DFT results

Y<sub>2</sub>SrS<sub>4</sub> [Cmcm, orthorhombic] / r2SCAN+rVV10 / C11: 140 GPa / C12: 43.5 GPa / C13: 37.1 GPa / C22: 108 GPa / C23: 55.2 GPa / C33: 106 GPa
Sr2PbMnCl8 [P2/m] / r2SCAN+U+rVV10 / Mn-site μ<sub>spin</sub> magnitude (incl. SOC): 4.53 Bohr magnetons
KCu2H3S2O10 [C2/m] / r2SCAN / compression modulus: 55 GPa
PtRh<sub>2</sub>B<sub>2</sub> [Cc, monoclinic] / r2SCAN / spectral position of the reflectivity minimum: 520 nm / reflectance at the dip: 41 %
ScAl2Ge [I4/mmm] / r2SCAN / real relative permittivity (n² − k²) at 633 nm: 3.2 / imaginary dielectric function ε<sub>2</sub>(633 nm): 34
RuRh2Pt [P4/mmm] / r2SCAN / average Bader charge of Ru: 0.21 e / average Bader charge of Rh: 0.02 e / average Bader charge of Pt: -0.24 e
PtCaSr<sub>2</sub>O<sub>6</sub> [P2<sub>1</sub>/c, monoclinic] / HSE06 / largest magnitude of the magnetisation integrated over one Pt-centred atomic sphere: 0.70 Bohr magnetons / largest magnitude of the magnetisation integrated over one O-centred atomic sphere: 0.18 Bohr magnetons
In<sub>2</sub>ZrY [Pmmm, orthorhombic] / r2SCAN / Y-4d N(E<sub>F</sub>) per eV per Y atom: 0.60 / Zr-4d N(E<sub>F</sub>) per eV per Zr atom: 0.97 / In-5s N(E<sub>F</sub>) per eV per In atom: 0.034 / In-5p N(E<sub>F</sub>) per eV per In atom: 0.20
Al<sub>4</sub>ZnPd<sub>3</sub>Ca<sub>2</sub> [P-4m2, tetragonal] / r2SCAN / imaginary part of the interband dielectric function at 3 eV: 4.1 / imaginary part of the interband dielectric function at 5 eV: 5.7
MoAgCl<sub>6</sub> [P-1, triclinic] / HSE06 / largest magnitude of the magnetisation integrated over one Mo-centred atomic sphere: 1.08 Bohr magnetons / largest magnitude of the magnetisation integrated over one Ag-centred atomic sphere: 0.11 Bohr magnetons
Fe<sub>9</sub>Ta<sub>2</sub>La [R-3m, rhombohedral] / r2SCAN / cell volume per atom: 14.3 Å^3/atom
Pt<sub>6</sub>NiW [I4/mmm, tetragonal] / r2SCAN / net magnetization: 0.00 Bohr magnetons per atom
Rh<sub>2</sub>Hf<sub>2</sub>La [I4/mmm, tetragonal] / r2SCAN / C11: 166 GPa / C12: 103 GPa / C13: 89.8 GPa / C33: 135 GPa / C44: 21.6 GPa / C66: 39.4 GPa
NpRb<sub>2</sub>O<sub>2</sub>Cl<sub>4</sub> [C2/m, monoclinic] / r2SCAN+U / Rb-site V<sub>zz</sub>: -1.35 ×10²¹ V/m² / asymmetry parameter of the electric field gradient at Rb: 0.76 / magnitude of C<sub>Q</sub>(Rb): 4.35 MHz / highest-frequency Rb NQR line: 2.37 MHz / O-site V<sub>zz</sub>: 2.17 ×10²¹ V/m² / asymmetry parameter of the electric field gradient at O: 0.15
GaIrSc<sub>2</sub> [P4/mmm, tetragonal] / r2SCAN / Fermi-level density of states g(E<sub>F</sub>) in the presence of SOC: 0.40 per eV per atom
CrFeLaCaO<sub>6</sub> [Pc, monoclinic] / r2SCAN+U / effective hole mass parallel to b: 3.7 mₑ / hole effective mass at 12° from the a axis: 4.2 mₑ / effective mass of holes at 12° to the ab-plane normal: 7.8 mₑ
AuRh<sub>4</sub>Sr<sub>2</sub>Sb<sub>3</sub> [P-4m2, tetragonal] / r2SCAN / distance between the nearest rhodium and antimony atoms: 2.55 Å / distance between the nearest rhodium and gold atoms: 2.65 Å / distance between the nearest strontium and rhodium atoms: 3.42 Å
Sn<sub>2</sub>Pd<sub>9</sub>Fe [P4/mmm, tetragonal] / r2SCAN / heat of formation: -0.37 eV per atom
CdLaCsS<sub>3</sub> [Cmcm, orthorhombic] / r2SCAN+rVV10 shifted to the HSE06 gap / photon energy hν at the 1 per micron onset of direct absorption: 3.69 eV / theoretical optical absorption onset relative to E<sub>g</sub>: 0.05 eV / photon energy hν at the 10 per micron onset of direct absorption: 4.23 eV / absorption coefficient at 589 nm from direct transitions: 0.00 per μm / ideal solar cell efficiency η (thickness L = 0.5 μm, direct absorption): 0.6 %
Ti3GaC [Pmmn] / r2SCAN / cell volume per atom: 14.1 Å^3/atom
C14H30CuN8O2S2 [P-1] / HSE06 / theoretical band gap E<sub>g</sub>: 3.47 eV
RuMgY [P-62m, hexagonal] / r2SCAN / cell volume per atom: 20.3 Å^3/atom
Y2Sn3 [P-1] / r2SCAN / heat of formation: -0.69 eV per atom
CsB<sub>3</sub>H<sub>8</sub> [Cmcm, orthorhombic] / r2SCAN / shear modulus G: 5.8 GPa / modulus of elasticity: 14.7 GPa / lateral contraction ratio ν: 0.27 / D<sub>calc</sub>: 2.06 g/cm^3 / modulus of hydrostatic compression: 10.9 GPa / A^U: 2.2
Y<sub>2</sub>PS [P4/mmm, tetragonal] / r2SCAN / optical absorption per unit volume of a small spherical particle in water between 400 and 700 nm: 13 μm²/μm³ / optical absorption per unit volume of a small spherical particle in water between 700 and 1350 nm: 28 μm²/μm³
MoP<sub>2</sub> [Cmc2<sub>1</sub>, orthorhombic] / r2SCAN / real relative permittivity (n² − k²) at 633 nm: 20 / imaginary dielectric function ε<sub>2</sub>(633 nm): 16
Ga<sub>8</sub>NiY<sub>2</sub> [P4/mmm, tetragonal] / r2SCAN / real relative permittivity (n² − k²) at 633 nm: -5.9 / imaginary dielectric function ε<sub>2</sub>(633 nm): 30
ScHCl [R-3m, rhombohedral] / r2SCAN+rVV10 / compression modulus: 41 GPa
EuZnSi [P63/mmc] / r2SCAN / local magnetic moment on Eu: 6.80 Bohr magnetons / local magnetic moment on Si: -0.07 Bohr magnetons
Ga<sub>4</sub>PdSr<sub>2</sub>Ge<sub>3</sub> [P-4m2, tetragonal] / r2SCAN / heat of formation: -0.46 eV per atom
FeP4O12 [Pnma] / r2SCAN+U shifted to the HSE06 gap / refractive index along the a axis at 589 nm: 1.86 / real part of the refractive index for E ∥ b at 589 nm: 1.62 / n<sub>c</sub>(589 nm): 1.69
RaPb5S6 [C2/m] / r2SCAN+rVV10 / average Bader charge of Ra: 1.49 e / average Bader charge of Pb: 1.04 e / average Bader charge of S: -1.12 e